First-principles data

[r2SCAN] monoclinic HfO2, titanium–magnesium defect pair (TiHf–MgHf), net spin 0 μB at charge -2 and 1 μB at charge -3 (remark: the pair isn't bound at some charges; such energies were too low in their lab check): vertical electron photoionization energy of the defect in charge state -3 = 1.60 eV
[HSE06] ordered Hf0.5Zr0.5O2 [Pc], antimony-on-hafnium substitution (SbHf), net spin 1 μB at charge -2 and 0 μB at charge -3, in a metastable form at charge -3 (remark: one charge is never the lowest (negative U); the same atoms are lower as another defect; such energies were too low in their lab check): vertical electron photoionization energy of the defect in charge state -3 = 1.86 eV
[HSE06] beta-Ga2O3 [C2/m], hydrogen–lithium defect pair (H_i–Li_Ga), on the Ga site with 4 O neighbours at a mean 1.84 Å, net spin 2 μB at charge +1 and 1 μB at charge 0 (remark: the host also self-traps holes; such energies were too low in their lab check): Franck-Condon photoionization energy for hole release from charge +1 = 2.32 eV